Computed values

[ωB97M-V//ωB97X-D3(BJ)] gaseous CrO2F, name: fluorodioxochromium: Cr 3d weight in the hole orbital created by vertical ionization = 65 %, O 2p weight in the hole orbital created by vertical ionization = 20 %, Cr 4s weight in the hole orbital created by vertical ionization = 7 %, proportion of the orbital losing an electron on vertical ionization that is not described by the free atoms' occupied shells = 4 %, RMS radius of the vertically ionized orbital = 1.1 angstrom
[ωB97M-V//ωB97X-D3(BJ)] gaseous CrOBr3, name: tribromooxochromium: Cr 3d weight in the hole orbital created by vertical ionization = 54 %, Br 4p weight in the hole orbital created by vertical ionization = 39 %, RMS radius of the vertically ionized orbital = 1.6 angstrom